Calculated properties

r²SCAN with a full core hole run on amorphous In-Ga-Zn oxide (In:Ga:Zn = 4:1:1), O atom (of those within 4 Å) whose 1s level changes most at an O vacancy (charge +2) (remark: such values missed their lab check; a learned potential made the glass; some sites include a lasting rearrangement of the glass) finished: 1-standard-deviation spread in the center of gravity of the O K-edge absorption spectrum over 31 sites = 0.27 eV, normalized first moment of the O K-edge XAS (528 to 548 eV, 1 eV broadening, aligned to the measured ZnO peak), averaged across the 5 sites with bonds to 2 In and 1 Ga = 538.37 eV, spectral center of mass of the oxygen K-edge XAS within 528–548 eV, after 1 eV broadening and alignment to the measured ZnO peak, mean over the 4 oxygen sites whose bonded neighbors are 2 indium, 1 gallium and 1 zinc = 538.38 eV, site-averaged O K-edge XANES centroid for O coordinated by 3 In (5 sites, range 528–548 eV, broadening 1 eV, aligned to the experimental ZnO peak) = 538.17 eV, site-averaged O K-edge XANES centroid for O coordinated by 4 In (6 sites, range 528–548 eV, broadening 1 eV, aligned to the experimental ZnO peak) = 538.08 eV, spectral center of mass of the oxygen K-edge XAS within 528–548 eV, after 1 eV broadening and alignment to the measured ZnO peak, mean over the 4 oxygen sites whose bonded neighbors are 1 indium, 1 gallium and 1 zinc = 538.63 eV
binary-encounter-Bethe (BEB) theory on G0W0 levels//ωB97X-D3(BJ) run on gaseous HfCl(OMe), name: chloro(methoxo)hafnium (remark: not checked against measurements; the spin-orbit correction may lower a closed shell slightly too much) finished: electron-impact total ionization cross section (TICS) at 50 eV = 13.3 Å², electron-impact total ionization cross section (TICS) at 70 eV = 13.7 Å², electron-impact total ionization cross section (TICS) at 100 eV = 13.1 Å², electron-impact total ionization cross section (TICS) at 200 eV = 10.2 Å², electron-impact total ionization cross section (TICS) at 500 eV = 5.93 Å², electron-impact total ionization cross section (TICS) at 1000 eV = 3.58 Å²
RPBE//r²SCAN+rVV10 run on a-SiO2 surface, F surface density 4.1 nm⁻², etch step (*O)SiF3 + CF3(g) → *OCF3 + SiF3(g) (CF3• breaking the last Si-O back bond, from the O side; once the site has reacted with 1 HF), at a site where one Si atom starts bonded to F at 1.56, F at 1.56, F at 1.57, O at 1.60 Å, 1.45 nm² cell (remark: r2SCAN+rVV10 missed its lab check on barriers; includes a rearrangement after desorption; one patch of a glass that a learned potential made; one site of one small amorphous model; semilocal DFT tends to lower or remove radicals' barriers; the surface is metastable, as it has a lower form) finished: highest overall barrier between any state and a later state, with the desorption step counted = 2.51 eV
DFT (r2SCAN) run on amorphous In-Ga-Zn oxide (In:Ga:Zn = 2:1:3), O atom (bonded to 1 In, 1 Ga and 1 Zn; 3.80 Å from the defect) at an O vacancy with one H 2.6 Å away (charge -1; as H on metal; the missing O was bonded to 3 In and 1 Zn; the metals nearest to the vacant site are In at 1.8 Å, Zn at 2.3 Å, In at 2.3 Å, In at 2.6 Å and Zn at 2.8 Å) (remark: not checked against measurements; a learned potential made the glass; it may ionize in a larger cell; metals trap two of the electrons, and in HSE06 such forms are almost never as stable as charge +1; without the cell's charged background, about 0.2 eV higher per unit of positive charge; with the core hole its sign may differ) finished: initial-state O 1s core-level shift (CLS) from the mean O binding energy in the defect-free film = 0.11 eV, initial-state chemical shift of the O 1s XPS binding energy from the same atom's defect-free value = 0.00 eV
BEEF-vdW on rev-vdW-DF2 geometries run on bare (101) surface of anatase TiO2, ordered monolayer of the carboxylic acid C12H22O2 (R-COOH → RCOO* + H*, R = undec-10-enyl, H* on a surface anion), 2.58 molecules per nm², 1 per cell (remark: this kind of calculation missed its lab check; such changes were mostly too negative) finished: WF shift vs. uncoated substrate (flat-band vacuum-level step) = -1.21 eV
DFT (r2SCAN) run on zinc-blende gallium arsenide (F-43m, no. 216), Si–Zn complex (Si_As–Zn_Ga), charge 0 finished: ⟨q_Bader⟩ over 3 Ga atoms at 3.0 Å from the defect centre = 0.49 e, ⟨q_Bader⟩ over 2 As atoms at 3.0 Å from the defect centre = -0.65 e, As Bader charge (one atom, 3.1 Å from the defect center) = -0.66 e, ⟨q_Bader⟩ over 2 Ga atoms at 4.2 Å from the defect centre = 0.66 e, ⟨q_Bader⟩ over 3 Ga atoms at 5.0 Å from the defect centre = 0.66 e, ⟨q_Bader⟩ over 2 As atoms at 5.0 Å from the defect centre = -0.64 e
r²SCAN ΔSCF on r²SCAN+rVV10 geometries run on hydroxylated bixbyite Y2O3(111), with 3.1 bridging OH per nm², surface Y atom (bonded to 5 O, and to S of the adsorbate; 1.5 Å below the adsorbate-free surface's top heavy atom) beside reacted EtSH (split into C2H5S (on Y) and H (on O)), coverage 0.52 per nm² (remark: its lab check passed, but had no case like this; its calibration, in a metal, may not carry over; other products may be lower; less sure for a transition metal in a compound) finished: Y 3d5/2 core ionization energy (relative to the vacuum level of the surface with no adsorbate, calibrated using one experimental peak) = 160.23 eV
LAK with a full core hole on r²SCAN geometries run on amorphous oxide with a metal composition of In:Ga:Zn = 2:2:1, O atom (neighbours Ga at 1.88 Å (which has 4 O), Ga at 1.90 Å (4 O), In at 2.12 Å (6 O)), defect-free, quenched sample 7, 1 eV broadening, energy scale calibrated to ZnO's measured peak (remark: not checked against measurements; a learned potential made the glass) finished: X-ray absorption cross-section σ at O K-edge peak 1 of 3 = 1.20 Mb, O K-edge absorption cross section at the 2nd of 3 peaks = 0.94 Mb, photoabsorption cross-section σ at the 3rd of 3 O K-edge peaks = 0.35 Mb
r²SCAN on HSE06 geometries run on HfSiO4 (I41/amd), Al on Si's site next to P on Si's site, charge +1, spin 1/2, about Cs symmetry, nucleus: Al with 4 O at 1.70 to 1.81 Å, part of the defect, 1.81 Å from the atom with the most spin (remark: the sign means little, as η is near 1) finished: e²qQ/h of ²⁷Al = 11.7 MHz
DFT (r2SCAN) run on silicon (Si) (Fd-3m, no. 227), Ga_i at the core of the undissociated 60° dislocation, Burgers vector 1/2⟨110⟩, line along ⟨110⟩, glide plane (111), core structure: glide set, with a 5/7 ring and its core atoms paired along the line, one defect per 15.4 Å of line (remark: this method missed its lab check; the clean dislocation would itself be charged) finished: defect–dislocation interaction energy at defect charge q = +1, with attraction counted as positive = 1.67 eV
r²SCAN+rVV10 run on a bilayer of ZrSSe (S-Zr-Se from the bottom) on PtSe2 with its upper layer shifted 5/6 of the cell's long diagonal from AbC CaB stacking, sites lettered from the bottom, anions in capitals, strained to a common lattice, AbC AbC is at 1/3 (remark: not checked against measurements) finished: relative stacking energy (AbC AbC taken as zero) = 58.54 meV per unit cell, vertical distance between the nearest atomic planes of adjacent layers = 3.417 Å, potential step (top vacuum minus bottom vacuum) = -135.4 mV
RPBE on rescaled rev-vdW-DF2 geometries run on Ge in place of one Ni atom 5.0 Å below the Ni/Si-terminated NiSi(010) surface, axes b < a < c (remark: the same calculation in rev-vdW-DF2 missed its lab check on pure metals) finished: substitution energy of Ge for Ni relative to solid Ge and ferromagnetic bulk Ni = 3.06 eV